DFT results

WAl$_{3}$ (space group I4/mmm) / EAM (force field) / volume per atom 16.8 Å^3/atom
ScGaN$_{2}$ (space group P4/mmm) / r²SCAN / unit-cell edge length a 3.102 angstrom / lattice parameter c 4.406 angstrom / density 5.590 g/cm^3 / nearest-neighbor distance averaged over all atoms 2.193 angstrom / distance from gallium to the closest atom in its first coordination shell 2.193 angstrom / largest Ga–ligand distance in the first coordination shell 2.203 angstrom